Calculated properties

theta-aluminium oxide (C2/m), complex of O-site F and Al-site Hf, ground-state structure at each charge state q | HSE06 hybrid DFT (remark: the supercell may bias an open shell's anisotropy; not checked against measurements) | thermodynamic transition level ε(0/-1) relative to the valence band maximum at a hydrostatic volumetric strain of -1.5% 5.383 eV | thermodynamic transition level ε(0/-1) relative to the valence band maximum at a hydrostatic volumetric strain of +1.5% 5.317 eV | defect level E(0/-1) − Ev, (001) biaxial strain of -2% 5.350 eV | defect level E(0/-1) − Ev, (001) biaxial strain of +2% 5.388 eV | defect level E(0/-1) − Ev, uniaxially stressed along [100] to -1% strain 5.343 eV | defect level E(0/-1) − Ev, uniaxially stressed along [100] to +1% strain 5.361 eV